DFT results

formula; space group; case; functional; remark; result
trigonal LiBaInCl6; P312; -; r²SCAN; doubtful; hole mass (harmonic mean over directions) 4.071 m_e
tetragonal ordered BeGe0.5Si0.5As2; I-4; -; PBEsol; -; "hole mass (harmonic mean over directions) 0.196 m_e; shear modulus (Hill average) 55.18 GPa; Young's modulus (Hill average) 134.2 GPa; elastic constant C11 132.4 GPa; elastic constant C12 52.62 GPa; elastic constant C13 51.34 GPa"
monoclinic TiSnPtS6; Cm; -; LDA; doubtful; hole mass (harmonic mean over directions) 0.786 m_e
rhombohedral PbAt2; R-3m; -; PBEsol; -; hole mass (harmonic mean over directions) 0.554 m_e
Ba2SiTeS3; Cc; -; TASK; doubtful; hole mass (harmonic mean over directions) 0.717 m_e
tetragonal Ba2CrO3F; P4/nmm; -; r2SCAN+rVV10; -; "hole mass (harmonic mean over directions) 3.112 m_e; largest spin moment on one atom 2.445 μB"
rhombohedral ordered Mg0.5Cd0.5Se0.75Te0.25; R3m; -; BEEF-vdW; -; hole mass (harmonic mean over directions) 0.326 m_e
orthorhombic ordered Cs0.75Rb0.25BrF; Amm2; -; PBEsol; doubtful; hole mass (harmonic mean over directions) 2.793 m_e
γ-Sn3N4; -; -; AM05; doubtful; hole mass (harmonic mean over directions) 0.816 m_e
WMoS3Te; Pm; sheet, 2 layers; TASK; -; hole mass (harmonic mean over directions) 2.104 m_e
monoclinic Y3LuZn4P4O4; Pm; -; r²SCAN; -; "hole mass (harmonic mean over directions) 0.363 m_e; energy of mixing from LuZnPO and YZnPO in the R-3m structure 0.474 meV/atom"
Sn6B3O9Br2Cl; R3; -; HSE06; -; "hole mass (harmonic mean over directions) 0.991 m_e; energy of mixing from Sn2BO3Br and Sn2BO3Cl in the P321 structure 1.423 meV/atom"
monoclinic ordered In0.6Al0.1Ga0.3P0.4As0.6; Pm; -; r²SCAN; -; "hole mass (harmonic mean over directions) 0.117 m_e; energy of mixing from In3Ga2P2As3 and In3Al2P2As3 in the R3m structure -2.025 meV/atom"
monoclinic MgCu2SiSe3Te; Cm; -; HSE06; -; hole mass (harmonic mean over directions) 0.425 m_e
tetragonal BaSr4Au2O8; I4/mmm; -; r²SCAN; -; "hole mass (harmonic mean over directions) 1.532 m_e; energy of mixing from Ba5Au2O8 and Sr5Au2O8 in the I4/mmm structure -7.266 meV/atom"
rhombohedral ordered ZnSn0.5Ge0.5O3; R3; -; r²SCAN; -; "hole mass (harmonic mean over directions) 2.823 m_e; energy of mixing from ZnSnO3 and ZnGeO3 in the R3c structure 3.800 meV/atom"
tetragonal ordered K0.5Rb0.5CaAs; P4mm; -; PBEsol+D3(BJ); -; hole mass (harmonic mean over directions) 0.847 m_e
orthorhombic K2HfH4F2; Amm2; -; r²SCAN; -; "hole mass (harmonic mean over directions) 1.776 m_e; shear modulus (Hill average) 31.26 GPa; Young's modulus (Hill average) 77.45 GPa; Poisson's ratio (Hill average) 0.239; longitudinal speed of sound in a polycrystal 4.557 km/s; transverse speed of sound in a polycrystal 2.670 km/s"
orthorhombic ordered ScOCl0.5Br0.5; Pmm2; isolated sheet, thickness of 3 layers; r2SCAN+D3(BJ)-ATM; -; hole mass (harmonic mean over directions) 1.142 m_e
CoS2O6F2; P-3; sheet, 2 layers; rVV10; doubtful; hole mass (harmonic mean over directions) 6.665 m_e
triclinic ordered Ag2Zn0.5Cd0.5SiS2Se2; P1; -; HSE06; -; "hole mass (harmonic mean over directions) 0.969 m_e; energy of mixing from Ag2ZnSiS2Se2 and Ag2CdSiS2Se2 in the C2 structure 4.371 meV/atom"
triclinic ordered ReS0.5Se0.5Te; P-1; isolated sheet, thickness of 3 layers; rVV10; -; hole mass (harmonic mean over directions) 2.280 m_e
tetragonal CsAlTe2; I4/mcm; -; PBEsol; -; hole mass (harmonic mean over directions) 0.509 m_e
monoclinic Ga2AlAsTe3; Cm; -; MGGAC; doubtful; hole mass (harmonic mean over directions) 0.474 m_e
triclinic ordered Ba0.5Sr0.5Al2O4; P1; -; GAM; doubtful; hole mass (harmonic mean over directions) 2.532 m_e
tetragonal ordered In0.8Al0.2P; I-4m2; -; r²SCAN; -; hole mass (harmonic mean over directions) 0.222 m_e
wurtzite-stannite Ag2ZnSiS4; -; -; PBEsol; -; "hole mass (harmonic mean over directions) 1.082 m_e; shear modulus (Hill average) 22.33 GPa; Young's modulus (Hill average) 60.65 GPa; Poisson's ratio (Hill average) 0.358; longitudinal speed of sound in a polycrystal 4.731 km/s"
hexagonal Al3PAs2; P63mc; -; vdW-DF-cx; -; hole mass (harmonic mean over directions) 0.328 m_e
tetragonal YLuCl2F4; I4/mmm; -; PBEsol; doubtful; hole mass (harmonic mean over directions) 2.200 m_e
rhombohedral MoSSe; R3m; isolated sheet, thickness of 2 layers; r2SCAN+D3(BJ); -; hole mass (harmonic mean over directions) 0.839 m_e
Hf4ZrSSe9; Cm; -; r2SCAN+D3(BJ); -; "hole mass (harmonic mean over directions) 0.567 m_e; energy of mixing from Hf5SSe9 and Zr5SSe9 in the Cm structure 1.565 meV/atom"
cubic SrCaSn; F-43m; -; WC; doubtful; hole mass (harmonic mean over directions) 0.478 m_e